First-principles data

[r²SCAN] N-decorated Σ9 (114)[1-10] symmetric tilt grain boundary in fcc Ir, 0.8 solute atoms per nm² (remark: this method missed its lab check; a lower structure may exist): segregation energy from its most stable site in bulk Ir (negative if bound) (most stable site) = -1.55 eV
[PBEsol] Th interface diffusion at the Ir(111) ∥ α-Al2O3(0001) CSL interface (Al-terminated), matched at 3:1 surface cells, rotated by 30°, Al2O3 strained by -1.1% and -1.1% (remark: the same calculation in r2SCAN missed its lab check; an idealized interface; the cell's two interfaces act on each other across the thin layer): segregation energy from its most stable site in bulk Ir (negative if bound) = -2.98 eV